Calculated properties

TiNb2AlC2 (P6_3/mmc, No. 194) | PBEsol (remark: without LO-TO splitting) | ω_max(Γ) 670 cm⁻¹
Ca2ZnWO6 (I4/m, No. 87) | MACE-MPA-0 (machine-learned potential) (remark: without LO-TO splitting) | ω_max(Γ) 817 cm⁻¹